First-principles data

At the rev-vdW-DF2 level, La2Zn2SiGe in C2/m (remark: doubtful: it includes the strain energy of another functional's geometry) shows a formation energy referenced to the P63/mmc phases of LaZnSi and LaZnGe of -0.556 meV atom⁻¹.